DFT results

| compound | symmetry | case | functional | remark | result |
|---|---|---|---|---|---|
| ZnAlAsSe | R3m | - | PBEsol+D3 | - | directional harmonic mean hole mass ⟨1/m_h*⟩⁻¹ 0.246 m₀ |
| CaNbNO2 | P4mm | - | DFT (LDA) | - | average volume per atom 13.0 A^3/atom |
| ZrPt2Ga | P63/mmc | - | r²SCAN+SOC | - | average volume per atom 17.2 A^3/atom |
| NaLiAg2HfS4 | P-42m | - | DFT-PBEsol | - | conduction-band effective mass 0.45 m₀ |
| Si4CGe3 | Amm2 | at 3 GPa | DFT-r2SCAN | - | length of lattice vector a 3.705 angstrom; unit-cell parameter b 7.377 angstrom; unit-cell edge length c 10.49 angstrom; volumetric mass density 3.966 g/cc; average nearest-neighbour interatomic distance 2.146 angstrom; min. Si–1NN distance 1.958 angstrom |
| HfTaNb2C2 | P3m1 | - | DFT-r2SCAN | - | formation enthalpy -0.66 eV per atom |
| LaYO3 | R-3 | - | DFT-r2SCAN | - | formation enthalpy -3.73 eV per atom |
| VS2 | R-3m | +1.6% biaxial strain in the (0001) plane, other dimensions held | DFT (LDA) | - | net magnetic moment μ 0.00 μ_B/atom |
| TiMoS2Te2 | P3m1 | - | r²SCAN+D3(BJ)-ATM | doubtful: the gap is so narrow that the bands may be crossed or inverted | calculated band gap E_g 0.03 eV |
| KFeO6Cl | P312 | - | DFT-PBEsol | without LO-TO splitting | maximum zone-center phonon frequency (no LO-TO splitting) 785 cm-1 |
| VZn2Al | P4/mmm | lattice fixed to that of NbZn2Al | DFT-r2SCAN | without LO-TO splitting | maximum zone-center phonon frequency (no LO-TO splitting) 291 cm-1 |
| Zr2Zn2GaGe | P-6m2 | - | DFT-HSE06 | - | calculated band gap E_g 0.00 eV |
| AuInPd2 | P4mm | - | DFT-PBEsol | - | average volume per atom 16.6 A^3/atom |
| Mo2Ru2CoIrSi6 | Fmm2 | - | DFT-PBEsol | - | formation enthalpy -0.35 eV per atom |
| YHTe2 | P21/m | - | rVV10 | - | directional harmonic mean hole mass ⟨1/m_h*⟩⁻¹ 0.354 m₀; G_H 13.98 GPa; VRH-averaged elastic modulus E 34.81 GPa; highest Gamma-point phonon wavenumber of the calculated cell 1985 cm-1; Voigt-Reuss-Hill Poisson ratio ν_VRH 0.245 |
| cherepanovite (RhAs) | - | - | DFT-PBEsol | - | formation enthalpy -0.51 eV per atom |
| YTeO | Cmce | - | DFT-PBEsol | - | density of states N(E) averaged over approximately E_F ± 0.4 eV 0.214 states/eV per atom; G_H 20.33 GPa; VRH-averaged elastic modulus E 56.67 GPa; Voigt-Reuss-Hill Poisson ratio ν_VRH 0.394; isotropic aggregate V_P 4.261 km/s; aggregate shear-wave velocity V_S 1.784 km/s |
| Hg4S3Te | R3m | lattice fixed to that of Cd4S3Te | PET-OMAD-S (machine-learned potential) | - | lowest zone-centre optic mode frequency (negative when imaginary) 12.73 cm-1 |
| MgGeZn3O5 | Imm2 | lattice fixed to that of MgCdZn3O5 | DFT (LDA) | - | density of states N(E) averaged over approximately E_F ± 0.2 eV 0.058 states/eV per atom |
| RbKO | P42/mmc | - | DFT (LDA) | - | calculated smallest direct gap 1.489 eV |
| ScInAlN3 | P3m1 | - | DFT-HSE06 | - | calculated smallest direct gap 3.497 eV |
| Sr2Ag | I4/mcm | - | DFT-PBEsol | - | density of states N(E) averaged over approximately E_F ± 0.2 eV 0.848 states/eV per atom; free-carrier plasma energy averaged over all directions 3.387 eV; basal-plane Drude plasma energy ħω_p 3.425 eV; unscreened plasma frequency along c 3.308 eV; ρ_0λ averaged over transport directions 19.93 10⁻¹⁶ Ω m²; ρλ perpendicular to the c-axis 19.95 10⁻¹⁶ Ω m² |
| Cd2Hg2ZnS5 | I-4m2 | - | DFT-HSE06 | - | average volume per atom 24.5 A^3/atom |
| Cr2RhAu5 | I4/mmm | - | DFT-PBEsol | - | aggregate shear-wave velocity V_S 1.825 km/s; Debye temperature derived from elastic moduli 243.9 K |
| Fe5Rh | C2/m | - | r²SCAN+rVV10 | - | net magnetic moment μ 2.46 μ_B/atom |
| MgCd4Te5 | Imm2 | - | DFT-r2SCAN | - | average volume per atom 35.0 A^3/atom |
| NaRhSe2 | R3m | - | DFT-r2SCAN | - | formation enthalpy -0.77 eV per atom |
| Rb2InGaH4 | Amm2 | lattice fixed to that of K2InGaH4 | DFT-r2SCAN | - | average nearest-neighbour interatomic distance 1.985 angstrom; average Rb-site bond length (6 nearest neighbors) 2.810 angstrom |
| YScAg4 | C2/m | - | DFT (LDA) | - | average volume per atom 18.6 A^3/atom |
| LiRhNiIn | F-43m | - | MACE-MPA-0 (machine-learned potential) | - | isotropic aggregate V_P 4.246 km/s; aggregate shear-wave velocity V_S 1.866 km/s; Debye temperature derived from elastic moduli 256.2 K |
| half-Heusler ScRhTe | - | +0.75% (001) biaxial strain | DFT-HSE06 | - | calculated smallest direct gap 0.976 eV; strain energy 1.401 meV atom⁻¹; average in-plane normal stress (+ tensile, − compressive) 1.460 GPa |
| Na3Li3TePo2 | Imm2 | - | r²SCAN+D3(BJ)-ATM | doubtful: it includes the strain energy of another functional's geometry | formation enthalpy -1.00 eV per atom |